First-principles data

According to r2SCAN+rVV10, the reaction Si-O + NH3 → Si-NH2 + H-O of one molecule with one Si-O bond in amorphous SiO2 of ordinary density, built by bond switching (at one 1.62 Å bond picked as typical, with the attacked Si bonded to 4 O, and the leaving O to 2 Si at an angle of 157° to the bond, before the molecule comes) (remark: the glass is a bond-switching model) has a Bader charge of the attacked Si of 3.27 e and a Bader charge of the leaving O of -1.65 e.

According to r2SCAN+rVV10, the reaction Si-N + HF → Si-F + H-N of one molecule with one Si-N bond in hydrogenated amorphous silicon nitride (SiN:H) with 20% H (modelled as Si44N62H26) (at one 1.76 Å bond picked as typical, with the attacked Si bonded to 4 N, and the leaving N to 1 H and 2 Si at angles of 103° and 121° to the bond, with the molecule beside it, before it reacts) (remark: the glass is a bond-switching model) has a Bader charge of the attacked Si of 3.08 e, a Bader charge of the leaving N of -1.93 e, a Bader charge of the molecule's F of -0.81 e and a Bader charge of the transferred H of 0.70 e.

At the r2SCAN+rVV10 level, the reaction Si-Si + H2O → Si-OH + H-Si of one molecule with one Si-Si bond in silicon-rich hydrogenated amorphous silicon nitride (SiN:H) with 13% H (modelled as Si52N56H16) (at one 2.26 Å bond picked for a low transition state, with the attacked Si bonded to 3 N and 1 Si, and the leaving Si to 3 N and 1 Si at angles of 96°, 109° and 122° to the bond, with the molecule beside it, before it reacts) (remark: the glass is a bond-switching model) shows a Bader charge of the attacked Si of 2.76 e, a Bader charge of the leaving Si of 1.92 e, a Bader charge of the molecule's O of -1.29 e and a Bader charge of the transferred H of 0.63 e.

At the r2SCAN+rVV10 level, the reaction Si-O + HF → Si-F + H-O of one molecule with one Si-O bond in low-k organosilicate glass (SiCOH) with a 1:3 CH3:Si ratio (Si₃₀C₁₀O₅₅H₃₀ supercell) (at one 1.64 Å bond picked for a low transition state, with the attacked Si bonded to 3 O and 1 C, and the leaving O to 2 Si at an angle of 124° to the bond, in the product) (remark: the glass is a bond-switching model) shows a Bader charge of the attacked Si of 3.15 e, a Bader charge of the leaving O of -1.47 e, a Bader charge of the molecule's F of -0.86 e and a Bader charge of the transferred H of 0.66 e.

At the r2SCAN+rVV10 level, the reaction Si-C + H2O → Si-OH + H-C of one molecule with one Si-C bond in hydrogenated amorphous silicon carbide (SiC:H) with 42% H (modelled as Si40C44H60) (at one 1.91 Å bond picked for a low product, with the attacked Si bonded to 1 H and 3 C, and the leaving C to 1 H and 3 Si at angles of 101°, 103° and 131° to the bond, at the transition state) (remark: the glass is a bond-switching model) shows a Bader charge of the attacked Si of 2.66 e, a Bader charge of the leaving C of -1.84 e, a Bader charge of the molecule's O of -1.38 e and a Bader charge of the transferred H of 0.65 e.

At the r2SCAN+rVV10 level, the reaction Si-O + HF → Si-F + H-O of one molecule with one Si-O bond in organosilicate glass (SiCOH) with CH3/Si = 1 (Si₂₂C₂₂O₃₃H₆₆ model) (at one 1.63 Å bond picked as typical, with the attacked Si bonded to 3 O and 1 C, and the leaving O to 2 Si at an angle of 148° to the bond, at the transition state) (remark: the glass is a bond-switching model; a higher saddle may lie on the way) shows a Bader charge of the attacked Si of 3.14 e, a Bader charge of the leaving O of -1.56 e, a Bader charge of the molecule's F of -0.82 e and a Bader charge of the transferred H of 0.69 e.

According to r2SCAN+rVV10, the reaction Si-N + NH3 → Si-NH2 + H-N of one molecule with one Si-N bond in amorphous Hf2Si2O5N2 (at one 1.72 Å bond picked as typical, with the attacked Si bonded to 2 O and 2 N, and the leaving N to 3 Si at angles of 109° and 128° to the bond, before the molecule comes) (remark: a learned potential made the glass) has a Bader charge of the attacked Si of 3.15 e and a Bader charge of the leaving N of -2.31 e.

At the r2SCAN+rVV10 level, the reaction Si-O + HCl → Si-Cl + H-O of one molecule with one Si-O bond in OSG network (SiCOH) of composition Si₃₂C₁₆O₄₈H₃₂ whose bridging units are 25% CH₂ (at one 1.63 Å bond picked for a low transition state, with the attacked Si bonded to 2 O and 2 C, and the leaving O to 2 Si at an angle of 134° to the bond, before the molecule comes) (remark: the glass is a bond-switching model) shows a Bader charge of the attacked Si of 3.03 e and a Bader charge of the leaving O of -1.65 e.

According to r2SCAN+rVV10, the reaction Si-C + H2 → Si-H + H-C of one molecule with one Si-C bond in SiCO glass without hydrogen (carbon content 9 at.%, represented by Si₄₂C₁₀O₆₄) (at one 2.05 Å bond picked for a low transition state, with the attacked Si bonded to 2 O and 2 C, and the leaving C to 4 Si at angles of 100°, 101° and 113° to the bond, before the molecule comes) (remark: the glass is a bond-switching model) has a Bader charge of the attacked Si of 2.95 e and a Bader charge of the leaving C of -2.66 e.

At the r2SCAN+rVV10 level, the reaction Si-CH3 + H2S → Si-SH + CH4 of one molecule with one Si-CH3 bond in hydrogenated amorphous silicon carbonitride (a-SiCN:H, 39 at.% H, Si₃₆N₂₂C₂₈H₅₄ cell) (at one 1.87 Å bond picked for a low product, with the attacked Si bonded to 2 N and 2 C, and the leaving C to 3 H and 1 Si at angles of 109°, 110° and 114° to the bond, at the transition state) (remark: the glass is a bond-switching model; other bonds change too) shows a Bader charge of the attacked Si of 2.81 e, a Bader charge of the leaving C of -0.47 e, a Bader charge of the molecule's S of -0.50 e and a Bader charge of the transferred H of 0.24 e.

At the r2SCAN+rVV10 level, the reaction Si-O + H2 → Si-H + H-O of one molecule with one Si-O bond in SiO₂ (amorphous, Si:OH = 6:1, model formula Si₃₆O₇₅H₆) (at one 1.61 Å bond picked as typical, with the attacked Si bonded to 4 O, and the leaving O to 2 Si at an angle of 134° to the bond, at the transition state) (remark: the glass is a bond-switching model) shows a Bader charge of the attacked Si of 3.21 e, a Bader charge of the leaving O of -1.54 e, a Bader charge of the molecule's attacking H of -0.60 e and a Bader charge of the transferred H of 0.56 e.

At the r2SCAN+rVV10 level, the reaction Si-CH3 + NH3 → Si-NH2 + CH4 of one molecule with one Si-CH3 bond in Si₂₇C₁₈O₄₅H₅₄ model of organosilicate glass (SiCOH) with a methyl-to-silicon ratio of 2:3 (at one 1.84 Å bond picked as typical, with the attacked Si bonded to 3 O and 1 C, and the leaving C to 3 H and 1 Si at angles of 109°, 110° and 113° to the bond, before the molecule comes) (remark: the glass is a bond-switching model) shows a Bader charge of the attacked Si of 3.16 e and a Bader charge of the leaving C of -0.80 e.

At the r2SCAN+rVV10 level, the reaction Si-O + HF → Si-F + H-O of one molecule with one Si-O bond in fluorosilicate glass (SiOF) with 7 atomic percent fluorine (model composition Si₃₆F₈O₆₈) (at one 1.62 Å bond picked as typical, with the attacked Si bonded to 4 O, and the leaving O to 2 Si at an angle of 150° to the bond, before the molecule comes) (remark: the glass is a bond-switching model) shows a Bader charge of the attacked Si of 3.28 e and a Bader charge of the leaving O of -1.64 e.

At the r2SCAN+rVV10 level, the reaction Si-N + H2 → Si-H + H-N of one molecule with one Si-N bond in amorphous SiOCN (hydrogen content 11 at.%, cell composition Si₄₀O₄₀N₁₈C₁₀H₁₄) (at one 1.71 Å bond picked as typical, with the attacked Si bonded to 1 O and 3 N, and the leaving N to 3 Si at angles of 117° and 135° to the bond, with the molecule beside it, before it reacts) (remark: the glass is a bond-switching model) shows a Bader charge of the attacked Si of 3.13 e, a Bader charge of the leaving N of -2.33 e, a Bader charge of the molecule's attacking H of 0.06 e and a Bader charge of the transferred H of -0.09 e.

According to r2SCAN+rVV10, the reaction Si-N + H2O → Si-OH + H-N of one molecule with one Si-N bond in amorphous SiBCN with 8% H (modelled as Si28B24N54C8H10) (at one 1.74 Å bond picked as typical, with the attacked Si bonded to 4 N, and the leaving N to 1 B and 2 Si at angles of 116° and 121° to the bond, in the product) (remark: the glass is a bond-switching model; other bonds change too; the attacked bond doesn't fully break) has a Bader charge of the attacked Si of 3.13 e, a Bader charge of the leaving N of -2.08 e, a Bader charge of the molecule's O of -1.45 e and a Bader charge of the transferred H of 0.49 e.

At the r2SCAN+rVV10 level, the reaction Si-O + HCl → Si-Cl + H-O of one molecule with one Si-O bond in phosphosilicate glass with one P to eight Si (modelled as Si32P4O74) (at one 1.63 Å bond picked for a low transition state, with the attacked Si bonded to 4 O, and the leaving O to 2 Si at an angle of 127° to the bond, in the product) (remark: the glass is a bond-switching model) shows a Bader charge of the attacked Si of 3.20 e, a Bader charge of the leaving O of -1.46 e, a Bader charge of the molecule's Cl of -0.75 e and a Bader charge of the transferred H of 0.64 e.

According to r2SCAN+rVV10, the reaction Si-N + H2 → Si-H + H-N of one molecule with one Si-N bond in Si₂N₂O glass (at one 1.75 Å bond picked as typical, with the attacked Si bonded to 1 O and 3 N, and the leaving N to 3 Si at angles of 119° and 132° to the bond, with the molecule beside it, before it reacts) (remark: a learned potential made the glass) has a Bader charge of the attacked Si of 3.13 e, a Bader charge of the leaving N of -2.33 e, a Bader charge of the molecule's attacking H of 0.01 e and a Bader charge of the transferred H of -0.03 e.

At the r2SCAN+rVV10 level, the reaction Si-Si + H2 → Si-H + H-Si of one molecule with one Si-Si bond in hydrogenated amorphous silicon, with 10% H (modelled as H12Si108) (at one 2.34 Å bond picked for a low transition state, with the attacked Si bonded to 4 Si, and the leaving Si to 4 Si at angles of 93°, 104° and 139° to the bond, before the molecule comes) (remark: a learned potential made the glass) shows a Bader charge of the attacked Si of -0.02 e and a Bader charge of the leaving Si of 0.07 e.

At the r2SCAN+rVV10 level, the reaction Si-O + H2 → Si-H + H-O of one molecule with one Si-O bond in B- and P-doped silica glass with B:P:Si = 3:2:14 (simulated as Si₂₈B₆P₄O₇₅) (at one 1.61 Å bond picked for a low transition state, with the attacked Si bonded to 4 O, and the leaving O to 2 Si at an angle of 149° to the bond, before the molecule comes) (remark: the glass is a bond-switching model) shows a Bader charge of the attacked Si of 3.28 e and a Bader charge of the leaving O of -1.62 e.

According to r2SCAN+rVV10, the reaction Si-H + NH3 → Si-NH2 + H2 of one molecule with one Si-H bond in hydrogenated amorphous silicon carbonitride (a-SiCN:H, 21 at.% H, Si₄₆N₃₂C₂₆H₂₈ cell) (at one 1.47 Å bond picked as typical, with the attacked Si bonded to 1 H, 2 N and 1 C, and the leaving H to 1 Si, with the molecule beside it, before it reacts) (remark: the glass is a bond-switching model) has a Bader charge of the attacked Si of 2.87 e, a Bader charge of the leaving H of -0.68 e, a Bader charge of the molecule's N of -1.27 e and a Bader charge of the transferred H of 0.40 e.

According to r2SCAN+rVV10, the reaction Si-N + H2O → Si-OH + H-N of one molecule with one Si-N bond in Si₄O₅N₂ glass (at one 1.76 Å bond picked as typical, with the attacked Si bonded to 3 O and 1 N, and the leaving N to 3 Si at angles of 111° and 119° to the bond, in the product) (remark: a learned potential made the glass) has a Bader charge of the attacked Si of 3.24 e, a Bader charge of the leaving N of -1.94 e, a Bader charge of the molecule's O of -1.52 e and a Bader charge of the transferred H of 0.45 e.

At the r2SCAN+rVV10 level, the reaction Si-Si + NH3 → Si-NH2 + H-Si of one molecule with one Si-Si bond in a-SiO_x with x = 1.5 (simulation cell: Si₄₄O₆₆) (at one 2.42 Å bond picked for a low transition state, with the attacked Si bonded to 2 O and 2 Si, and the leaving Si to 2 O and 2 Si at angles of 101°, 105° and 125° to the bond, with the molecule beside it, before it reacts) (remark: the glass is a bond-switching model; other bonds change too) shows a Bader charge of the attacked Si of 1.65 e, a Bader charge of the leaving Si of 2.15 e, a Bader charge of the molecule's N of -1.30 e and a Bader charge of the transferred H of 0.46 e.